formula & space group & system & method & remark & result \\
\hline
ZrTe5 & Cmcm & Pd substituting for Zr, 25% Pd & HSE & - & theoretical HOMO-LUMO gap 0.000 eV \\
Ba$_4$Sr$_2$O$_5$N & #15 & dopants far apart & B3LYP & - & theoretical HOMO-LUMO gap 2.604 eV; M$_{tot}$ per cell 2 μB; max. atomic spin moment m$_s$ 0.832 μB \\
SnSSe & R3m & neutral S vacancy (site 1 of 2), 24-atom cell & r²SCAN & - & theoretical HOMO-LUMO gap 0.174 eV \\
wurtzite-stannite copper zinc tin sulfide & - & lead dopant on a tin site (PbSn), 1/4 substitution & PBE0 & - & theoretical HOMO-LUMO gap 1.269 eV \\
wurtzite-derived magnesium germanium nitride & - & vanadium dopant on a germanium site, 1/8 substitution & DFT-LDA & - & theoretical HOMO-LUMO gap 0.190 eV \\
CdSnO$_2$ & #25 & - & vdW-DF & doubtful: a label or description may not fit the structure that was computed & theoretical HOMO-LUMO gap 0.337 eV \\
Sr2CoNbO6 & Fm-3m & Cl substituting for O, 1 in 24 & DD-RSH-CAM & - & theoretical HOMO-LUMO gap 2.570 eV; M$_{tot}$ per cell 15 μB; max. atomic spin moment m$_s$ 3.443 μB \\
Sr$_2$As & #139 & neutral strontium vacancy defect (VSr) (8-fold site), calculated in a cell of 30 atoms & r2SCAN+D3(BJ) & - & theoretical HOMO-LUMO gap 0.000 eV \\
ordered Cd$_{0.5}$Hg$_{0.5}$S & #156 & - & DFT-LDA & - & theoretical HOMO-LUMO gap 0.000 eV \\
TaNb2P3 & Cm & neutral Nb vacancy (site 4 of 4), 48-atom cell & r2SCAN+D3(BJ) & - & theoretical HOMO-LUMO gap 0.000 eV \\
Ta$_2$O$_5$ (tantala) & #65 & erbium dopant on a tantalum site (ErTa), 1/12 substitution & HSE & - & theoretical HOMO-LUMO gap 0.000 eV; M$_{tot}$ per cell 5 μB; max. atomic spin moment m$_s$ 3.338 μB \\
hexagonal rubidium gold telluride RbAuTe & P63/mmc, hexagonal & K atom occupying a Rb lattice site, 1-in-8 replacement & HSE & - & theoretical HOMO-LUMO gap 0.048 eV \\
α-cristobalite SiO2 & P41212 & V substituting for Si, 1 in 8 & GGA-PBEsol & - & theoretical HOMO-LUMO gap 0.192 eV \\
MgCN$_2$ (magnesium cyanamide) & #166 & erbium dopant on a magnesium site (ErMg), 1/16 substitution & HSE06+SOC & - & theoretical HOMO-LUMO gap 0.739 eV \\
ZrSnS$_3$Se & #8 & neutral zirconium vacancy defect (VZr), calculated in a cell of 36 atoms & DFT-LDA & - & theoretical HOMO-LUMO gap 0.088 eV \\
SnSb$_2$Te$_4$ & #166 & germanium dopant on a tellurium site (GeTe) (3-fold site), 1/16 substitution & r2SCAN+SOC & - & theoretical HOMO-LUMO gap 0.000 eV \\
VNb$_4$O$_{12}$ & #1 & neutral interstitial fluorine ($\mathrm{F_{i}}$), calculated in a cell of 34 atoms & HSE & - & theoretical HOMO-LUMO gap 2.423 eV; M$_{tot}$ per cell 1 μB; max. atomic spin moment m$_s$ 0.818 μB \\
Mg$_4$Zn$_{11}$FeSe$_8$Te$_8$ & #156 & - & GGA-PBEsol & - & theoretical HOMO-LUMO gap 0.000 eV \\
WZ indium(III) phosphide & - & molybdenum dopant on an indium site (MoIn), 1/18 substitution & HSE & - & theoretical HOMO-LUMO gap 0.000 eV; M$_{tot}$ per cell 1 μB; max. atomic spin moment m$_s$ 0.735 μB \\
Ge5Si7 & Pm & neutral Ge vacancy (site 2 of 5), 24-atom cell & GFN1-xTB (tight binding) & - & theoretical HOMO-LUMO gap 0.000 eV \\
CdSnPSb & #24 & aluminum dopant on a tin site (AlSn), 1/8 substitution & r2SCAN+rVV10 & - & theoretical HOMO-LUMO gap 0.000 eV \\
ordered Cd$_{0.75}$Hg$_{0.25}$Se$_{0.5}$Te$_{0.5}$ & #6 & - & PBEsol+D3(BJ) & - & theoretical HOMO-LUMO gap 0.000 eV \\
ordered Ge$_{0.4}$Si$_{0.6}$ & #119 & neutral silicon vacancy defect (VSi) (site 2 of 3), calculated in a cell of 30 atoms & HSE & - & theoretical HOMO-LUMO gap 0.000 eV \\
Ga8Te5S3 & P3m1 & - & DFT-LDA & - & theoretical HOMO-LUMO gap 0.121 eV \\
monoclinic Cu2HgSnSSe3 & #8 & Ga incorporated on the Sn sublattice, 1-in-4 replacement & r²SCAN & - & theoretical HOMO-LUMO gap 0.000 eV \\
ordered Zr$_{0.5}$Ti$_{1.5}$CSe & #156 & vanadium dopant on a titanium site (site 3 of 3), V doping level: 8.33% & r2SCAN+D3(BJ) & - & theoretical HOMO-LUMO gap 0.000 eV \\
La$_2$PbTiO$_6$ & #146 & bismuth dopant on a lead site (BiPb), 1/4 substitution & r2SCAN0 & - & theoretical HOMO-LUMO gap 2.780 eV; M$_{tot}$ per cell 1 μB; max. atomic spin moment m$_s$ 0.176 μB \\
Ca2SnSe4 & Pbam & - & HSE & - & theoretical HOMO-LUMO gap 0.956 eV \\
3R-silver aluminum oxide & - & arsenic dopant on an oxygen site (AsO), 1/14 substitution & HSE & - & theoretical HOMO-LUMO gap 0.000 eV; M$_{tot}$ per cell 1 μB; max. atomic spin moment m$_s$ 0.360 μB \\
Cd6HgS5Se2 & R3m & - & vdW-DF-cx & - & theoretical HOMO-LUMO gap 0.081 eV \\
ordered Sn$_{0.5}$Si$_{1.5}$GeC & #5 & antimony dopant on a silicon site (SbSi) (site 1 of 2), 1/18 substitution & GFN1-xTB (tight binding) & - & theoretical HOMO-LUMO gap 0.000 eV \\
SrMg$_2$Bi$_2$ & #2 & sodium dopant on a strontium site (NaSr), 1/5 substitution & GGA-PBEsol & - & theoretical HOMO-LUMO gap 0.000 eV \\